First-principles data

zinc-blende GaAs, Au_Ga, defect conc. 1E20/cm³, zero charge, 2 unpaired e⁻ by r2SCAN + T-matrix and Boltzmann transport (remark: this method missed its lab check; leaves out scattering by the defect's spin or reorientation; rough, as its electronic state depends on the k-points; sensitive to a small gap between the defect's levels) → ⟨τph-def⁻¹⟩ at 0.5 THz 0.48 ns⁻¹, ⟨τph-def⁻¹⟩ at 1 THz 37 ns⁻¹, ⟨τph-def⁻¹⟩ at 1.5 THz 170 ns⁻¹, ⟨τph-def⁻¹⟩ at 2 THz 80 ns⁻¹, ⟨τph-def⁻¹⟩ at 3 THz 60 ns⁻¹, ⟨τph-def⁻¹⟩ at 4 THz 56 ns⁻¹
rhombohedral GaInZnO4 (R3m), Be_Zn, ordered host, 1×10²⁰ defects per cm³ in charge state 0 by HSE06 (partly with r2SCAN force constants) + T-matrix and Boltzmann transport (remark: the same calculation in r2SCAN missed its lab check; the real, disordered material conducts heat much less well) → ⟨τph-def⁻¹⟩ at 0.5 THz 0.018 ns⁻¹, ⟨τph-def⁻¹⟩ at 1 THz 0.24 ns⁻¹, ⟨τph-def⁻¹⟩ at 1.5 THz 1.5 ns⁻¹, ⟨τph-def⁻¹⟩ at 2 THz 2.4 ns⁻¹
rock-salt MgO, B_O, defect conc. 1E20/cm³, zero charge, 3 unpaired e⁻ by r2SCAN + T-matrix and Boltzmann transport (remark: this method missed its lab check; leaves out scattering by the defect's spin or reorientation) → ⟨τph-def⁻¹⟩ at 2 THz 0.076 ns⁻¹, ⟨τph-def⁻¹⟩ at 3 THz 0.48 ns⁻¹, ⟨τph-def⁻¹⟩ at 4 THz 1.9 ns⁻¹, ⟨τph-def⁻¹⟩ at 6 THz 18 ns⁻¹, ⟨τph-def⁻¹⟩ at 8 THz 140 ns⁻¹, ⟨τph-def⁻¹⟩ at 12 THz 140 ns⁻¹